Compound; Space group; Case; Functional; Remark; Result
CaSc2O4; Pnma; compare: mixture; RPBE against the same mixture relaxed again; -; E_RPBE(compound) − E_RPBE(competing-phase mixture) 4 meV/atom
Ti₈GeSi₇; P-1, triclinic; -; r²SCAN; 52% if the elements aren't told apart; surface area fraction of the dominant form on the equilibrium crystal shape 26.8 %
TcAl6; Cmcm; -; LDA; -; bulk modulus 118 GPa
MgCdSn2P4; I-4; (001) surface; r²SCAN; -; surface formation energy 0.80 J m⁻²
FeRhAl₂; P4/mmm, tetragonal; (111) surface plane; RPBE; -; Cl adsorption energy (RPBE) -0.851 eV
In3AsO7; C2221; -; r²SCAN; -; magnetic moment per atom 0.00 Bohr magnetons per atom
SmBi₃O₄Cl₄; Pmm2, orthorhombic; -; HSE06; -; heat of formation -1.75 eV/atom
La-123 (Ba₂LaCu₃O₇); -; -; r²SCAN; -; "shear modulus G 62 GPa; E-modulus 160 GPa"